Calculated properties

Within HISS, ScAu3Al2 (space group P4/mmm) is found to have a theoretical VBM–CBM gap of 0.0 eV.